Computed values

HSE12s gives Ni5Cu3 (Cmmm, No. 65) a calculated band gap of 0.00 eV.

r2SCAN predicts that Ti3CoPd2Ge3 (Amm2, No. 38) has a D(E) averaged from about 0.2 eV below to about 0.2 eV above EF of 0.756 states/eV per atom.